DFT results

compound & symmetry & system & method & remark & result \\
\hline
LiMo₃Se₆ & P-3m1, #164 & - & GFN1-xTB (tight binding) & doubtful: it relaxed to a cell whose proportions differ from the given one's by over 8% & cell volume per atom 18.6 Å³/atom \\
CuSn₄ & Ccce, #68 & - & PBE & - & cell parameter a 6.409 Å; b 12.05 Å; c lattice constant 6.396 Å; D_calc 7.239 g/cm^3; average nearest-neighbour interatomic distance 2.806 Å \\
Hf₄ZrW₃C₈ & Cm, #8 & biaxially strained by +1.2% in the (001) plane & r2SCAN & - & electronic density of states near the Fermi level (within about 0.4 eV) 0.249 states/eV per atom \\
CaHgBiF & P4/nmm, #129 & - & PBEsol & - & cell volume per atom 22.6 Å³/atom \\